Within r²SCAN+rVV10, LiZnI3 (lithium zinc iodide) in P-1 is found to have a m*h (22° off [011]) of 0.64 m_e, a m*h (19° off [01−1]) of 2.7 m_e and a hole mass 4° off the bc-plane normal of 11 m_e.

Within r²SCAN+rVV10, RbAgPuCl6 (rubidium silver plutonium chloride) in P-31c is found to have an effective mass of holes in the a–b plane of 12 m_e.

Within r²SCAN+rVV10, SnS2 (tin sulfide) in Ibam is found to have a hole effective mass along the b axis of 0.98 m_e, an a-axis hole mass mh,a of 1.3 m_e and an effective mass of holes in the c direction of 1.7 m_e.

Within r²SCAN+rVV10, LaBr2F in R3m is found to have an effective mass of holes in the a–b plane of 2.6 m_e and an effective mass of holes in the c direction of 0.54 m_e.

Within r²SCAN, Na2S (sodium sulfide) in P6_3/mmc is found to have an effective mass of holes in the a–b plane of 1.9 m_e and an effective mass of holes in the c direction of 0.36 m_e.

LiBr·2H2O in P2_1/c was studied in r²SCAN+rVV10, where its effective mass of holes at 5° to the c-axis equals 1.3 m_e, its hole effective mass along the b axis equals 6.8 m_e and its hole mass 5° off the bc-plane normal equals 27 m_e.

Within r²SCAN+rVV10, C16H20MnN8O6 in P-1 is found to have a hole effective mass at 19° from the normal to the ab plane of 13 m_e.

Within r²SCAN, PbLuAuS3 in Cmcm is found to have a hole effective mass along the b axis of 0.35 m_e, an a-axis hole mass mh,a of 0.39 m_e and an effective mass of holes in the c direction of 2.4 m_e.

C13H9F2NO in P-1 was studied in r²SCAN+rVV10, where its m*h (17° off [111]) equals 4.6 m_e, its m*h (30° off [10−1]) equals 7.2 m_e and its hole mass mh at 12° off the b-axis equals 30 m_e.

RbAsS3 in P2_1 was studied in r²SCAN+rVV10, where its m*h (24° off [101]) equals 1.0 m_e, its hole effective mass along the b axis equals 1.7 m_e and its m*h (6° off [10−1]) equals 4.9 m_e.

Within r²SCAN, GeB4O7 in Pmn2_1 is found to have an effective mass of holes in the c direction of 1.9 m_e, a hole effective mass along the b axis of 2.1 m_e and an a-axis hole mass mh,a of 2.4 m_e.

Within r²SCAN+rVV10, C2H5N2Cl in Cmc2_1 is found to have an effective mass of holes in the c direction of 2.9 m_e and an a-axis hole mass mh,a of 20 m_e.

Within r²SCAN, Cu3VTeS3 in R3m is found to have an effective mass of holes in the a–b plane of 0.77 m_e and an effective mass of holes in the c direction of 0.69 m_e.

Within r²SCAN+rVV10, PtGeSe3 in C2/m is found to have a m*h (23° off [101]) of 0.56 m_e, a m*h (3° off [10−1]) of 1.0 m_e and a hole effective mass along the b axis of 1.2 m_e.

Within r²SCAN+rVV10, ordered CdTe0.8Se0.2 in P3m1 is found to have an effective mass of holes in the a–b plane of 0.63 m_e.

C14H28CoN2O12 in P-1 was studied in r²SCAN+U+rVV10, where its m*h (3° off [01−1]) equals 8.7 m_e and its m*h (18° off [011]) equals 33 m_e.

Within r²SCAN, RbHfTiN3 in Cmcm is found to have an effective mass of holes in the c direction of 0.60 m_e, an a-axis hole mass mh,a of 0.73 m_e and a hole effective mass along the b axis of 0.82 m_e.

Within r²SCAN, MgTaNbO6 (magnesium tantalum niobium oxide) in P-31c is found to have an effective mass of holes in the a–b plane of 6.5 m_e and an effective mass of holes in the c direction of 0.83 m_e.

Within r²SCAN+rVV10, NaH2I in Pmmn is found to have an a-axis hole mass mh,a of 0.59 m_e and a hole effective mass along the b axis of 2.1 m_e.

Ce2PuTaN6 (cerium plutonium tantalum nitride) in P2_1/c was studied in r²SCAN, where its hole effective mass along the b axis equals 1.9 m_e, its hole effective mass mh* at 11° from [100] equals 2.3 m_e and its hole effective mass at 11° from the normal to the ab plane equals 3.9 m_e.

Within r²SCAN, LiCa2PuS4 (lithium calcium plutonium sulfide) in P2/m is found to have a hole effective mass along the b axis of 0.99 m_e, a hole effective mass at 5° from the normal to the ab plane of 3.2 m_e and a hole effective mass mh* at 5° from [100] of 4.4 m_e.

CsN2H5S2O6 in P2_12_12_1 was studied in r²SCAN+rVV10, where its hole effective mass along the b axis equals 4.2 m_e and its a-axis hole mass mh,a equals 12 m_e.

Within r²SCAN, Ba7Ir6O19 (barium iridium oxide) in C2/m is found to have a hole effective mass along the b axis of 2.2 m_e and an effective mass of holes in the c direction of 4.8 m_e.

Ba2Ac2S5 (barium actinium sulfide) in Cmce was studied in r²SCAN+rVV10, where its hole effective mass along the b axis equals 0.80 m_e, its effective mass of holes in the c direction equals 0.85 m_e and its a-axis hole mass mh,a equals 8.8 m_e.